Calculated properties

| compound | symmetry | functional | remark | energy of mixing from Ca3MgO4 and Sr3MgO4 in the Cmmm structure [meV/atom] |
|---|---|---|---|---|
| orthorhombic Sr2CaMgO4 | #65 | DFT (LDA) | doubtful: it includes the strain energy of another functional's geometry | 69.26 |